vacancy-compensated Gd-doped Pca2₁ ZrO₂, Gd on 6.25% of cation sites and vacancies on 1.56% of O sites, (001) film, -2% biaxial strain, one Zr₃₀Gd₂O₆₃ SQS
functional: PBEsol
remark: not checked against measurements; 4f levels left out
calculated band gap (counting any defect levels): 3.56 eV

Gd-doped tetragonal (P42/nmc) HfO₂ with Gd on 6.25% of cation sites and compensating vacancies on 1.56% of O sites, zero external stress, random alloy modelled by one Hf₃₀Gd₂O₆₃ SQS
functional: HSE06 on r2SCAN+rVV10 geometries
remark: not checked against measurements; 4f levels left out
calculated band gap (counting any defect levels): 6.14 eV

anatase TiO2 with 1 Sc for Ti and 1 interstitial Li in 8 formula units, lowest arrangement found, stress-free, space group P1
functional: HSE06 on r2SCAN+rVV10 geometries
remark: not checked against measurements; functionals give different space groups
calculated band gap: 3.35 eV

monoclinic (P21/c) Hf0.5Zr0.5O2 with Sr on 3.12% of the cation sites and compensating vacancies on 1.56% of the O sites, stress-free, one quasi-random Zr16Hf15SrO63 cell
functional: HSE06
remark: not checked against measurements
calculated band gap (counting any defect levels): 5.41 eV

Pca21-phase Hf₀.₅Zr₀.₅O₂ doped with 6.25% Y and 6.25% Sc (cation-site basis) and containing 3.12% compensating O vacancies (O-site basis), stress-free, single Hf₁₄Zr₁₄Y₂Sc₂O₆₂ special quasirandom structure, lowest-barrier path found without constraints for polarization reversal in 32 formula units
functional: HSE06 on r2SCAN+rVV10 geometries
remark: the polar phase is strongly distorted
calculated band gap (at the transition state): 5.26 eV

layered hexagonal (held flat) Al0.67Sc0.33N with P on 8.33% of the anion sites, zero external stress, random alloy modelled by one Al₃₂Sc₁₆P₄N₄₄ SQS
functional: LDA
remark: the same calculation in HSE06 missed its lab check
calculated band gap (counting any defect levels): 0.71 eV

(Ca, Si) co-doped layered hexagonal AlN with 8.33% Ca and 8.33% Si on the cation sites, layers held flat, zero external stress, random alloy modelled by one Al₄₀Ca₄Si₄N₄₈ SQS
functional: HSE06 on r2SCAN+rVV10 geometries
remark: this method missed its lab check
calculated band gap (counting any defect levels): 4.20 eV

calcium- and hafnium-codoped wurtzite GaN, with 16.7% and 16.7% of cation sites occupied, respectively, cell relaxed to zero stress, single Ga₃₂Ca₈Hf₈N₄₈ SQS, all units switched together via the layered hexagonal phase
functional: HSE06 on r2SCAN+rVV10 geometries
calculated band gap (at the transition state): 2.33 eV

perovskite-type SrTiO₃ in which hafnium replaces 1 of the titanium atoms in 4 formula units, P1, fully optimized at zero pressure
functional: HSE06 on r2SCAN+rVV10 geometries
remark: not checked against measurements; its symmetry isn't settled
calculated band gap: 3.64 eV

strontium- and tin-codoped wurtzite GaN, with 25% and 25% of cation sites occupied, respectively, zero external stress, random alloy modelled by one Ga₂₄Sr₁₂Sn₁₂N₄₈ SQS
functional: r2SCAN
remark: the same calculation in HSE06 missed its lab check; a structure has almost no gap, so the k-mesh may be too coarse
calculated band gap (counting any defect levels): 0.04 eV

calcium- and silicon-codoped wurtzite AlN, with 16.7% and 16.7% of cation sites occupied, respectively, (0001) film, 0% biaxial strain, one Al₃₂Ca₈Si₈N₄₈ SQS
functional: r2SCAN+rVV10
remark: the same calculation in HSE06 missed its lab check
calculated band gap (counting any defect levels): 2.91 eV

vacancy-compensated In-doped Pca2₁ ZrO₂, In on 6.25% of cation sites and vacancies on 1.56% of O sites, zero external stress, random alloy modelled by one Zr₃₀In₂O₆₃ SQS
functional: HSE06
remark: not checked against measurements
calculated band gap (counting any defect levels): 5.03 eV

wurtzite AlN, (0001) film at +2% biaxial strain
functional: LDA
remark: the same calculation in HSE06 missed its lab check
calculated band gap: 4.00 eV

rutile TiO₂ supercell (8 formula units) containing 1 interstitial H plus 1 Al substituting for Ti, epitaxial (001) film at a biaxial strain of -2%, most stable of the arrangements tested, P1 structure
functional: r2SCAN+rVV10
remark: not checked against measurements
calculated band gap: 2.56 eV

wurtzite AlN with Sc on 33.3% of the cation sites, with the dopants filling adjacent basal planes in turn, stress-free, Al32Sc16N48 cell, lowest unconstrained path found for polarization reversal in 48 formula units
functional: HSE06 on r2SCAN+rVV10 geometries
calculated band gap (at the transition state): 4.28 eV

(101̄0) 180° domain wall in R3c LiTaO₃, X wall, +3% biaxial strain in the (0001) plane
functional: HSE06 on r2SCAN+rVV10 geometries
remark: not checked against measurements
calculated band gap (of a single domain, on the supercell's k-mesh): 5.28 eV
calculated band gap (with the walls, on the supercell's k-mesh): 4.86 eV
valence band edge relative to a single domain's: 0.07 eV
conduction band edge relative to a single domain's: -0.35 eV

polar orthorhombic (Pca21) Hf0.5Zr0.5O2 with Y on 12.5% of the cation sites and Nb on 12.5% of the cation sites, stress-free, one quasi-random Hf12Zr12Y4Nb4O64 cell
functional: HSE06 on r2SCAN+rVV10 geometries
remark: not checked against measurements
calculated band gap (counting any defect levels): 4.55 eV

m-ZrO₂ (space group P21/c) with substitutional Al at 12.5% and Ti at 6.25% of cation sites plus charge-compensating vacancies at 3.12% of O sites, zero external stress, random alloy modelled by one Zr₂₆Al₄Ti₂O₆₂ SQS
functional: HSE06
remark: not checked against measurements
calculated band gap (counting any defect levels): 4.81 eV

layered hexagonal (held flat) GaN with Mg on 12.5% of the cation sites and Zr on 12.5% of the cation sites, stress-free, one quasi-random Ga36Mg6Zr6N48 cell
functional: HSE06 on r2SCAN+rVV10 geometries
remark: this method missed its lab check
calculated band gap (counting any defect levels): 2.51 eV

monoclinic (P21/c) Hf0.5Zr0.5O2 with Gd on 12.5% of the cation sites and Nb on 12.5% of the cation sites, stress-free, one quasi-random Hf12Zr12Gd4Nb4O64 cell
functional: HSE06
remark: not checked against measurements; 4f levels left out
calculated band gap (counting any defect levels): 4.49 eV

Hf₀.₅Zr₀.₅O₂ in the tetragonal P42/nmc phase with 37.5% cerium substitution on the cation sublattice, zero external stress, random alloy modelled by one Ce₁₂Hf₁₀Zr₁₀O₆₄ SQS
functional: PBEsol
remark: not checked against measurements
calculated band gap (counting any defect levels): 2.07 eV

Pca2₁ HfO₂, (101) thin film, -1% biaxial misfit strain, collective polarization reversal with O²⁻ moving across the cation layers, via space group Pbcm
functional: HSE06 on r2SCAN+rVV10 geometries
calculated band gap (at the transition state): 5.93 eV

rs-GaN with 6.25% Si and 2.08% charge-compensating vacancies on the cation sites, zero external stress, random alloy modelled by one Ga₄₄Si₃N₄₈ SQS
functional: HSE06 on r2SCAN+rVV10 geometries
remark: this method missed its lab check
calculated band gap (counting any defect levels): 2.08 eV

layered hexagonal (held flat) AlN with Mg on 12.5% of the cation sites and Hf on 12.5% of the cation sites, stress-free, one quasi-random Al36Mg6Hf6N48 cell
functional: HSE06 on r2SCAN+rVV10 geometries
remark: this method missed its lab check
calculated band gap (counting any defect levels): 2.98 eV